Calculated properties

DFT-r2SCAN run on ZnO (hexagonal, P63mc) with 6.25% Sn occupancy on the Zn site (2.6×10²¹ cm⁻³), periodic array of neutral dopants, at the undoped r2SCAN lattice, no spin-orbit coupling (remark: not checked against measurements) finished: mean energy of the Sn p level in the conduction band (above the valence band edge) = 4.61 eV, bottom of the Sn p level in the conduction band (above the valence band edge) = 4.42 eV, top of the Sn p level in the conduction band (above the valence band edge) = 4.91 eV, filling of the Sn p level in the conduction band = 0.0 %, share on Sn of the Sn p level in the conduction band = 34 %
PBE0-D3(BJ)/SMD//B3LYP-D4 run on Ge–O bond cleavage in GeH₂(SiH₃)-OH (a cluster model of SiGe) by HF together with H₃O⁺ in aqueous solution, 3 further explicit waters, etchant at 1 mol/L, its parts already together, associative path (remark: this method missed its lab check) finished: Gibbs energy of the reactant complex relative to the separated reactants (25 °C) = 12.9 kJ/mol, Gibbs energy of the intermediate relative to the separated reactants (adduct, 25 °C) = 9.9 kJ/mol, Gibbs energy of the product complex relative to the separated reactants (25 °C) = 3.0 kJ/mol
HSE06 (partly with r2SCAN force constants) + T-matrix and Boltzmann transport run on C (space group Fd-3m), Ni on C's site, charge -1, 3 unpaired electrons, no free-carrier scattering, 1e20 defects/cm³ (remark: the same calculation in r2SCAN missed its lab check on dopants that give free carriers; leaves out scattering by the defect's spin or reorientation; from a small supercell, whose images affect the defect strongly) finished: mean phonon-defect scattering rate from the mass change alone (4 THz) = 0.77 ns⁻¹, mean phonon-defect scattering rate from the mass change alone (6 THz) = 5.8 ns⁻¹, mean phonon-defect scattering rate from the mass change alone (8 THz) = 37 ns⁻¹, mean phonon-defect scattering rate from the mass change alone (12 THz) = 370 ns⁻¹, mean phonon-defect scattering rate from the mass change alone (16 THz) = 91 ns⁻¹, mean phonon-defect scattering rate from the mass change alone (24 THz) = 74 ns⁻¹
ωB97M-V//ωB97X-D3(BJ) run on gaseous ScCl2, name: scandium dichloride finished: Sc 3d share of the orbital emptied by vertical ionization = 71 %, share of the orbital emptied by vertical ionization that lies outside the free atoms' occupied shells = 29 %, root-mean-square radius of the orbital emptied by vertical ionization = 1.1 Å
ωB97M-V/C-PCM//B3LYP-D4 run on Si–N bond cleavage by aqueous HF₂⁻ in the silicon nitride cluster model Si(NHSiH₃)₂(NH₂)-NHSiH₃, 3 further explicit waters, etchant at 1 mol/L, associative path (remark: this method missed its lab check; probably overstates the barrier, as another protonated group would leave first; ωB97M-V's Si-N barriers are far below those from measured etch rates) finished: Gibbs energy barrier at 25 °C (largest rise from the reactants or any minimum reached first) = 74.8 kJ/mol, log10 of the Eyring rate per bond in s⁻¹ (25 °C, 1 mol/L of etchant) = -0.3
BEEF-vdW on rev-vdW-DF2 geometries run on adsorbate-free monoclinic ZrO₂(1̄11) surface, ordered monolayer of the carboxylic acid C11H5F17O2 (R-COOH → RCOO* + H*, R = 1H,1H,2H,2H-perfluorodecyl, H* on a surface anion) (remark: not checked against measurements; a small difference, which magnifies errors) finished: reaction energy per added molecule (on going from 2.25 to 3.38 per nm², negative if favourable) = -2.4 eV
HSE06 on r2SCAN+rVV10 geometries run on a 4-layer stack of MoS2 in AbA BcB AbA BcB stacking, sites lettered from the bottom, anions in capitals, in an applied vertical field D/ε0, positive upward, atoms held fixed (remark: not checked against measurements) finished: out-of-plane electronic polarizability per area over ε0 (slope of the potential step against the field) = 20.30 Å
B2GP-PLYP-D3(BJ)//ωB97X-D3(BJ) run on electron-induced dipolar dissociation of gaseous Ti(NH₂)₃ into Ti(NH₂)₂⁺ and NH₂⁻ (remark: not checked against measurements) finished: thermochemical threshold energy at 0 K = 9.78 eV